Computed values

monoclinic ZrO₂, arsenic substituting for oxygen, on the O site with 3 Zr neighbours at a mean 2.09 Å, net spin 1 μB at charge +6 and 0 μB at charge +5, in a metastable form at charge +6 by r²SCAN (remark: it has rearranged away from the named sites; one charge is never the lowest (negative U); an unsure charge correction; one charge would lose its carrier to a band; from an extrapolated curve; such values missed their lab check) -> Franck–Condon shift d_FC in charge state +6, from the geometry of charge state +5 0.84 eV, S_HR in charge state +6, from the geometry of charge state +5 21
cubic La₂O₃ (Ia-3, #206), silver substituting for lanthanum, on the 24d site with 6 O neighbours at a mean 2.45 Å by DD-RSH-CAM (remark: less sure for a partly filled d or f shell; r2SCAN misplaces the host's 4f levels; a charge may not be stable; the host's gap may be too wide) -> (0/−) CTL above the VBM 2.33 eV, (0/−) CTL below the CBM 3.88 eV, (−/2−) CTL above the VBM 2.35 eV, (−/2−) CTL below the CBM 3.86 eV
ferroelectric orthorhombic (Pca2_1) Hf₀.₅Zr₀.₅O₂(111) sandwiched between short-circuited Ir(111) electrodes, 6 cation planes thick, ordered alloy, fcc Ir strained to fit the film, abrupt single-domain model, polarization counted from cubic fluorite, with 1 O removed for each outermost cation at its top interface, polarized away from the top interface by PBEsol on r2SCAN+rVV10 geometries (remark: not checked against measurements) -> change in electron barrier height at the top interface relative to the stoichiometric interface -0.45 eV
fluorinated wurtzite ZnO(10-10), with 11.9 F per nm², surface O atom (bonded to 3 Zn; 2.7 Å below the adsorbate-free surface's top heavy atom) beside intact adsorbed hexafluoroacetylacetone (enol), coverage 0.75 per nm² by r2SCAN ΔSCF on r2SCAN+rVV10 geometries (remark: its lab check passed, but had no case like this; the surface is metastable, as it has a lower form; at best metastable, as a reacted form is lower; a bond of the surface opens) -> O 1s core-level binding energy (CLBE, from the surface's pre-adsorption vacuum level, aligned to one measured peak) 536.55 eV, oxygen 1s core-electron binding energy shift (ΔCEBE) from the same level in the substrate -0.62 eV, initial-state contribution to the O 1s core-level shift relative to the substrate peak -0.86 eV, screening component of the substrate-referenced oxygen 1s binding-energy shift 0.24 eV